vdW-DF-C09 predicts that In8AlGaAs10 (Cm) (remark: doubtful: it includes the strain energy of another functional's geometry) has a mixing energy relative to In4AlAs5 and In4GaAs5 in the Imm2 structure of 0.470 meV/atom.